According to transition-state theory on optB88-vdW//r2SCAN+rVV10, tricarbonyl(trimethylenemethane)ruthenium adsorbed on a full inhibitor layer of butanethiol (bound by BuSH → C4H9* + S* + ½ H2; 2.7 per nm²), less one molecule per cell, on clean (110) facet of W (1.48 nm² supercell) (remark: not checked against measurements; the inhibitors move aside, over an unknown barrier; with estimated vibrations) has a molecular desorption activation energy from the local Arrhenius slope at 250 °C of 3.66 eV, a log10 of the rate constant for non-dissociative desorption in s⁻¹ at 150 °C of -23.4, a log10 of the rate constant for non-dissociative desorption in s⁻¹ at 250 °C of -15.0 and a log10 of the rate constant for non-dissociative desorption in s⁻¹ at 350 °C of -9.4. According to rev-vdW-DF2, the band of the skeletal bend at CH bonded to two C and Ru (mixed with the antisymmetric Ru-C stretch of CH bonded to two C and Ru; the lower in wavenumber of 2 such; 2 modes per cell) at the reacting site after the step O-H* + RuCp2 → O-Ru(C5H5)* + CpH on α-cristobalite SiO2(101) surface with 4.9 single silanol groups per nm² (cell area 1.6 nm²) (remark: not checked against measurements; the product may have lower forms) has an IIR per cell (E ⊥ surface) of 2.0 km/mol. At the transition-state theory on rev-vdW-DF2//r2SCAN+rVV10 level, the reaction GeH3SiH3(g) + H* → SiH3* + GeH4(g) (exchange with a surface group; the molecule's Si atom gives one of its own H atoms to the leaving group, and takes the surface's) at a surface Si atom on H-covered Si(110) (1.25 nm² cell) (remark: not checked against measurements) shows a log10 of the pseudo-first-order rate constant (s⁻¹) for reaction of a free site with the gas at 1 Torr and 400 °C of -9.3, a log10 of the pseudo-first-order rate constant (s⁻¹) for reaction of a free site with the gas at 1 Torr and 600 °C of -6.5, a log10 of the pseudo-first-order rate constant (s⁻¹) for reaction of a free site with the gas at 1 Torr and 800 °C of -4.7, a log10 of the pseudo-first-order rate constant (s⁻¹) for reaction of a free site with the gas at 1 Torr and 1000 °C of -3.4, a log10(k/s⁻¹) from the adsorbed state at 400 °C of -0.8 and a log10(k/s⁻¹) from the adsorbed state at 600 °C of 2.3. At the BEEF-vdW on rescaled rev-vdW-DF2 geometries level, Al-doped Rh(111) (one substitutional dopant, site 4.3 Å below the surface) (remark: the same calculation in rev-vdW-DF2 missed its lab check on pure metals) shows an Al_Rh defect formation energy with chemical potentials from solid Al and solid Rh of -1.72 eV. According to r2SCAN, an O atom (bonded to 3 In; 2.03 Å from the defect) at interstitial H (charge +1; as a hydroxyl; nearest metals Zn at 2.4 Å, Zn at 2.6 Å, In at 2.7 Å, In at 2.7 Å and In at 2.8 Å) in amorphous indium gallium zinc oxide with an atomic ratio of In:Ga:Zn = 2:2:1 (remark: not checked against measurements; a learned potential made the glass; without the cell's charged background, about 0.2 eV higher per unit of positive charge; with the core hole its sign may differ) has an O 1s XPS binding energy shift (initial-state approximation) referenced to the mean of all O sites in the defect-free film of -0.22 eV and an initial-state oxygen 1s core-electron binding energy minus that of the same atom without the defect of -0.01 eV. At the r2SCAN+rVV10 level, antipolar Pbca Hf0.5Zr0.5O2 co-doped with 12.5% La and 6.25% Ce on the cation sublattice and charge-compensated by 3.12% vacancies on the O sublattice (zero stress, one Hf13Zr13La4Ce2O62 special quasirandom structure (SQS)) (remark: the antipolar phase is strongly distorted) shows a mean Bader net atomic charge on lanthanum of 2.15 e, a mean Bader net atomic charge on hafnium of 2.72 e, a mean Bader net atomic charge on zirconium of 2.68 e, a mean Bader net atomic charge on cerium of 2.40 e and a mean Bader net atomic charge on oxygen of -1.35 e. According to RPBE, Ti at the Σ3 [1-10] symmetric tilt grain boundary with (111) boundary plane in bcc Mo (solute coverage 1.45 atoms/nm²) (remark: the same calculation in r2SCAN missed its lab check; the solute's site lies off the boundary plane) has a segregation energy at the most stable site, relative to the most stable site in bulk Mo (negative = bound) of 0.13 eV. According to HSE06 on r2SCAN+rVV10 geometries, Al in place of Hf at the 180° domain wall on (100) in polar orthorhombic (Pca21) HfO2 (with the tetragonal pattern kept and the polar layers in register, charge -1, defect at (0.5, 0, 0.5) of the non-polar parent's cell, one defect per 51 Å² of wall) (remark: not checked against measurements; the wall slides freely from some places; the fixed cell favours places midway through a step; the wall is held partway through a step, so it depends on the defects' spacing; uncorrected for its images' field, which can attract the wall) has a domain-wall binding energy of the defect (positive = bound) of 0.451 eV.